Simulation summary

compound, space group, theory, result
CsTlThCl6, "P-31c, no. 163", r2SCAN+rVV10, thorium 5f occupation number per atom 0.6; centroid of the occupied Th 5f PDOS (E_VBM = 0) -1.10 eV; chlorine 3p occupation number per atom 5.5; centroid of the occupied Cl 3p PDOS (E_VBM = 0) -1.38 eV
Ca5Si7, P-62m, r2SCAN, silicon 3p occupation number per atom 3.4; normalized first moment of the occupied Si 3p projected density of states about EF -3.25 eV
C8H16I4O4U, "P21/c, no. 14", r2SCAN+rVV10, carbon 2p occupation number per atom 2.7; centroid of the occupied C 2p PDOS (E_VBM = 0) -6.08 eV; oxygen 2p occupation number per atom 4.1; centroid of the occupied O 2p PDOS (E_VBM = 0) -4.77 eV; iodine 5p occupation number per atom 5.3; centroid of the occupied I 5p PDOS (E_VBM = 0) -1.60 eV
CaAgP, "P-62m, no. 189", r2SCAN, silver 4d occupation number per atom 9.9; normalized first moment of the occupied Ag 4d projected density of states about EF -5.33 eV; phosphorus 3p occupation number per atom 4.7; normalized first moment of the occupied P 3p projected density of states about EF -3.03 eV
SrAlO(BO3), "Pccn, no. 56", r2SCAN, aluminum 3p occupation number per atom 0.7; centroid of the occupied Al 3p PDOS (E_VBM = 0) -3.31 eV; boron 2p occupation number per atom 1.1; centroid of the occupied B 2p PDOS (E_VBM = 0) -4.20 eV; oxygen 2p occupation number per atom 5.1; centroid of the occupied O 2p PDOS (E_VBM = 0) -2.28 eV
Ta2Nb10RhAu3, "Pmmm, no. 47", r2SCAN, tantalum 5d occupation number per atom 4.0; normalized first moment of the occupied Ta 5d projected density of states about EF -2.24 eV; niobium 4d occupation number per atom 4.3; normalized first moment of the occupied Nb 4d projected density of states about EF -2.13 eV; rhodium 4d occupation number per atom 8.1; normalized first moment of the occupied Rh 4d projected density of states about EF -3.31 eV
K2SrNpSe4, "P2/m, no. 10", r2SCAN+rVV10, potassium 3p occupation number per atom 6.0; centroid of the occupied K 3p PDOS (E_VBM = 0) -13.08 eV; neptunium 6d occupation number per atom 2.3; neptunium 5f occupation number per atom 3.9; centroid of the occupied Np 5f PDOS (E_VBM = 0) -0.68 eV; selenium 4p occupation number per atom 4.9
MgCuIn, "Pnma, no. 62", r2SCAN, copper 3d occupation number per atom 9.8; normalized first moment of the occupied Cu 3d projected density of states about EF -3.48 eV; indium 5s occupation number per atom 1.5; normalized first moment of the occupied In 5s projected density of states about EF -5.74 eV; indium 5p occupation number per atom 3.0; normalized first moment of the occupied In 5p projected density of states about EF -2.57 eV
Sn5O(PO4)6, "R-3, no. 148", r2SCAN, tin 5s occupation number per atom 0.6; centroid of the occupied Sn 5s PDOS (E_VBM = 0) -7.96 eV; tin 5p occupation number per atom 0.9; centroid of the occupied Sn 5p PDOS (E_VBM = 0) -5.10 eV; phosphorus 3p occupation number per atom 1.0; centroid of the occupied P 3p PDOS (E_VBM = 0) -4.93 eV
ordered Ta0.4Nb0.6, "Fmmm, no. 69", r2SCAN, tantalum 5d occupation number per atom 4.0; normalized first moment of the occupied Ta 5d projected density of states about EF -1.71 eV; niobium 4d occupation number per atom 4.3; normalized first moment of the occupied Nb 4d projected density of states about EF -1.64 eV
Ti3AlC, "Cmcm, no. 63", r2SCAN, titanium 3d occupation number per atom 2.8; normalized first moment of the occupied Ti 3d projected density of states about EF -1.80 eV; aluminum 3p occupation number per atom 2.6; normalized first moment of the occupied Al 3p projected density of states about EF -2.18 eV; carbon 2p occupation number per atom 3.4; normalized first moment of the occupied C 2p projected density of states about EF -3.43 eV
Ba3Pt3Ga, "C2/m, no. 12", r2SCAN, gallium 4p occupation number per atom 2.4; normalized first moment of the occupied Ga 4p projected density of states about EF -3.07 eV
Ag3Fe(CN)6, P-31m, r2SCAN, nitrogen 2p occupation number per atom 3.7; centroid of the occupied N 2p PDOS (E_VBM = 0) -3.72 eV
PbFeBrCl4, "P-1, no. 2", r2SCAN+U+rVV10, lead 6s occupation number per atom 2.0; centroid of the occupied Pb 6s PDOS (E_VBM = 0) -6.06 eV; lead 6p occupation number per atom 1.3; iron 3d occupation number per atom 5.8; centroid of the occupied Fe 3d PDOS (E_VBM = 0) -5.75 eV; bromine 4p occupation number per atom 5.4
Rh2IrZn5, "I4/mmm, no. 139", r2SCAN, rhodium 4d occupation number per atom 8.8; normalized first moment of the occupied Rh 4d projected density of states about EF -2.33 eV; iridium 5d occupation number per atom 8.5; normalized first moment of the occupied Ir 5d projected density of states about EF -2.67 eV; zinc 3d occupation number per atom 10; normalized first moment of the occupied Zn 3d projected density of states about EF -7.43 eV
CaAlCmO4, "I4mm, no. 107", r2SCAN, oxygen 2p occupation number per atom 5.1; centroid of the occupied O 2p PDOS (E_VBM = 0) -2.61 eV
NiPd2Se6, "C2/m, no. 12", r2SCAN+rVV10, nickel 3d occupation number per atom 8.6; normalized first moment of the occupied Ni 3d projected density of states about EF -2.96 eV; palladium 4d occupation number per atom 8.7; normalized first moment of the occupied Pd 4d projected density of states about EF -4.21 eV; selenium 4p occupation number per atom 4.3; normalized first moment of the occupied Se 4p projected density of states about EF -3.41 eV
Ba2BiV3O11, P21/c, r2SCAN, barium 5p occupation number per atom 5.9; centroid of the occupied Ba 5p PDOS (E_VBM = 0) -10.27 eV; bismuth 6s occupation number per atom 1.7; centroid of the occupied Bi 6s PDOS (E_VBM = 0) -7.55 eV; bismuth 6p occupation number per atom 1.2; centroid of the occupied Bi 6p PDOS (E_VBM = 0) -3.74 eV
La2Hf2O7, "P21, no. 4", r2SCAN, oxygen 2p occupation number per atom 4.9; centroid of the occupied O 2p PDOS (E_VBM = 0) -1.66 eV
Cs2NaBi, "Cmcm, no. 63", r2SCAN+rVV10, cesium 5p occupation number per atom 6.0; centroid of the occupied Cs 5p PDOS (E_VBM = 0) -9.68 eV; bismuth 6s occupation number per atom 1.8; centroid of the occupied Bi 6s PDOS (E_VBM = 0) -9.00 eV; bismuth 6p occupation number per atom 4.6; centroid of the occupied Bi 6p PDOS (E_VBM = 0) -0.38 eV
NaH2PO4·2H2O, P212121, r2SCAN, hydrogen 1s occupation number per atom 0.4; centroid of the occupied H 1s PDOS (E_VBM = 0) -6.25 eV; phosphorus 3p occupation number per atom 1.1; centroid of the occupied P 3p PDOS (E_VBM = 0) -4.93 eV; oxygen 2p occupation number per atom 5.0; centroid of the occupied O 2p PDOS (E_VBM = 0) -2.63 eV
ZrRhGa2, "Cmcm, no. 63", r2SCAN, gallium 4p occupation number per atom 2.3; normalized first moment of the occupied Ga 4p projected density of states about EF -3.20 eV
Y2NiGa10, "I4/mmm, no. 139", r2SCAN, gallium 4p occupation number per atom 2.2; normalized first moment of the occupied Ga 4p projected density of states about EF -4.22 eV
LiPd6Be5, "Immm, no. 71", r2SCAN, palladium 4d occupation number per atom 9.2; normalized first moment of the occupied Pd 4d projected density of states about EF -4.06 eV
Y2ZnIn2, "C2/m, no. 12", r2SCAN, indium 5p occupation number per atom 2.7; normalized first moment of the occupied In 5p projected density of states about EF -2.13 eV
Ca4S3Cl2, C2/m, r2SCAN+rVV10, sulfur 3p occupation number per atom 5.4; centroid of the occupied S 3p PDOS (E_VBM = 0) -0.98 eV; chlorine 3p occupation number per atom 5.8; centroid of the occupied Cl 3p PDOS (E_VBM = 0) -3.19 eV
Cu3O2(AsO4), "Cmc21, no. 36", r2SCAN, copper 3d occupation number per atom 9.1; centroid of the occupied Cu 3d PDOS (E_VBM = 0) -2.36 eV; arsenic 4s occupation number per atom 0.6; centroid of the occupied As 4s PDOS (E_VBM = 0) -9.51 eV; arsenic 4p occupation number per atom 1.2; centroid of the occupied As 4p PDOS (E_VBM = 0) -5.63 eV
famatinite Cu3SbS4, I-42m, r2SCAN, copper 3d occupation number per atom 9.7; normalized first moment of the occupied Cu 3d projected density of states about EF -2.30 eV; antimony 5s occupation number per atom 1.6; normalized first moment of the occupied Sb 5s projected density of states about EF -10.95 eV; antimony 5p occupation number per atom 2.5; sulfur 3p occupation number per atom 4.8
C10H6Cl4CuF2N2, "P-1, no. 2", r2SCAN+rVV10, hydrogen 1s occupation number per atom 0.7; centroid of the occupied H 1s PDOS (E_VBM = 0) -6.49 eV; chlorine 3p occupation number per atom 5.3; centroid of the occupied Cl 3p PDOS (E_VBM = 0) -2.42 eV; fluorine 2p occupation number per atom 5.2; centroid of the occupied F 2p PDOS (E_VBM = 0) -6.43 eV
Ca2LaSnN, "P4/mmm, no. 123", r2SCAN, tin 5p occupation number per atom 3.8; normalized first moment of the occupied Sn 5p projected density of states about EF -1.45 eV; nitrogen 2p occupation number per atom 4.5; normalized first moment of the occupied N 2p projected density of states about EF -2.50 eV
Ni14AlSb, "P4/mmm, no. 123", r2SCAN, nickel 3d occupation number per atom 8.8; normalized first moment of the occupied Ni 3d projected density of states about EF -2.24 eV; aluminum 3p occupation number per atom 2.5; normalized first moment of the occupied Al 3p projected density of states about EF -4.32 eV; antimony 5s occupation number per atom 1.6; normalized first moment of the occupied Sb 5s projected density of states about EF -11.23 eV
Au4InBi2Sb, I4/mmm, r2SCAN+rVV10, bismuth 6s occupation number per atom 1.9; normalized first moment of the occupied Bi 6s projected density of states about EF -11.01 eV; bismuth 6p occupation number per atom 3.2; normalized first moment of the occupied Bi 6p projected density of states about EF -3.39 eV; antimony 5s occupation number per atom 1.9; normalized first moment of the occupied Sb 5s projected density of states about EF -9.19 eV